First-principles data

HSE06 predicts that NiHfGe$_{2}$ (space group P2$_{1}$/m) has a density of states within about 0.4 eV of the Fermi level of 0.245 states/eV per atom.

HISS predicts that the (010) facet of In$_{3}$B$_{2}$PAs$_{4}$ (space group Imm2) (t$_{film}$ = 7.6 Å) (remark: doubtful: it includes the strain energy of another functional's geometry) has a surface energy of 0.58 J/m².

HSE06 predicts that the (11$\bar{2}$0) facet of CdSr$_{2}$O$_{3}$ (space group P$\bar{3}$m1) (t$_{film}$ = 10.6 Å) has an ionization potential of 4.45 eV.

r2SCAN predicts that a film with its surfaces parallel to the (001) planes of Ni$_{3}$La$_{3}$Ge$_{2}$ (around 8 Å in thickness, indices relative to the ordered structure's axes, outermost La exchanged for Y) has a work function of 4.11 eV.

MACE-MPA-0 (machine-learned potential) gives Cr$_{4}$Mo$_{2}$V$_{3}$ (space group P$\bar{3}$m1) a shear modulus (Hill average) of 72.94 GPa, a Young's modulus (Hill average) of 200.5 GPa, an elastic constant C11 of 354.1 GPa, an elastic constant C12 of 205.6 GPa, an elastic constant C13 of 233.0 GPa and an elastic constant C33 of 336.5 GPa.

vdW-DF-cx predicts that In$_{Al}$ in AlZn$_{2}$AgTe$_{4}$ (space group I$\bar{4}$2m) (substituted fraction x = 1/4) (remark: doubtful: it includes the strain energy of another functional's geometry) has a substitution energy of 0.45 eV.

PET-MAD-S 1.6 (machine-learned potential) gives the (11-20) surface of PbSnPo2 (space group R-3m) (9.2 Å film) a surface energy of 0.19 J/m².

r2SCAN+SOC predicts that the (010) facet of Au$_{4}$HfSc (space group C2/m) (t$_{film}$ = 3.5 Å) has a density of states within about 0.2 eV of the Fermi level of 0.697 states/eV per atom.

N12-SX predicts that the (010) facet of BeCsBr$_{3}$ (space group Cmc2$_{1}$) (t$_{film}$ = 14.2 Å) (remark: doubtful: the cells may differ in a second way, such as a distortion that only some of them made, so their differences needn't come from the stated change) has an electron affinity of 1.34 eV.

optB88-vdW predicts that C$_{N}$ (next to 2 Si and 2 Sn) in Sn$_{3}$GeSi$_{2}$N$_{8}$ (space group R3m) (substituted fraction x = 1/16) (remark: doubtful: it includes the strain energy of another functional's geometry) has a substitution energy of 3.04 eV.

r2SCAN+rVV10 gives a sheet of FeWO4Cl (space group P4/nmm) (2 layers) (remark: not the ground state; doubtful) a hole mass (harmonic mean over directions) of 2.990 m_e.

BEEF-vdW predicts that Te substituting for S in zinc-blende ZnS (space group F-43m) (1 in 16) has a substitution energy of 1.24 eV.

SevenNet-l3i5 (machine-learned potential) gives Zn$_{In}$ in InSb-I (substituted fraction x = 1/16) a substitution energy of -0.05 eV.

PBEsol predicts that Si$_{B}$ in Al$_{2}$Ga$_{3}$BAs$_{6}$ (space group C2) (16.7% Si substitution) has a calculated widest gap near the Fermi level of 0.923 eV and a calculated gap between filled and empty levels of 0.000 eV.

HSE06 gives Se$_{Bi}$ in Bi$_{2}$Mn$_{2}$Ba (space group I4/mmm) (substituted fraction x = 1/10) (remark: not the ground state) a net spin moment of the cell of 48.38 μB and a largest spin moment on one atom of 4.478 μB.

PBEsol predicts that Cd$_{Ta}$ in trirutile-type Ta$_{2}$NiO$_{6}$ (substituted fraction x = 1/8) has a calculated gap between filled and empty levels of 0.082 eV.

vdW-DF2 gives neutral H$_{i}$ in Zn$_{4}$LaMg$_{8}$ (space group I4/mmm) (52 atoms per supercell) (remark: doubtful) a density of states within about 0.4 eV of the Fermi level of 0.360 states/eV per atom.

MACE-MPA-0 (machine-learned potential) predicts that PdCs$_{2}$Te$_{2}$ (space group Pbam) has a shear modulus (Hill average) of 5.62 GPa, a Young's modulus (Hill average) of 15.24 GPa, a Poisson's ratio (Hill average) of 0.356, a longitudinal speed of sound in a polycrystal of 2.186 km/s, a transverse speed of sound in a polycrystal of 1.034 km/s and an elastic Debye temperature of 101.6 K.

r2SCAN predicts that Pb$_{Al}$ in AlCu$_{4}$CoRu$_{2}$ (space group R3m) (substituted fraction x = 1/4) has a substitution energy of 2.47 eV.

HSE06 gives InSc$_{3}$Y$_{2}$N$_{6}$ (space group Pmm2) a calculated widest gap near the Fermi level of 1.494 eV and a calculated gap between filled and empty levels of 1.494 eV.

r2SCAN+D3(BJ) predicts that the (010) facet of ZnBeSe$_{2}$ (space group Pmc2$_{1}$) (t$_{film}$ = 6.6 Å) has a surface energy of 0.61 J/m².

PBEsol gives neutral H$_{i}$ in Zn$_{3}$SSe$_{2}$ (space group P3m1) (supercell size: 36 atoms, reference: pure elements) a defect formation energy of 2.21 eV.

HSE06 predicts that neutral V$_{Ag}$ in Sn$_{5}$Ag (space group Fmmm) (24 atoms per supercell) has a density of states within about 0.4 eV of the Fermi level of 0.398 states/eV per atom.

r2SCAN+rVV10 gives the (11$\bar{2}$0) facet of SnNiMn (space group P6$_{3}$/mmc) (t$_{film}$ = 8.6 Å) a calculated band gap of 0.00 eV.